## InGaAl2O6 (indium gallium aluminum oxide) (space group R3), neutral Ga on the Al site (Ga_Al) (site 2 of 2), 40-atom cell, μ_i = μ_i(pure element)
PET-MAD-S 1.6 (machine-learned potential) results
formation enthalpy: 3.0 eV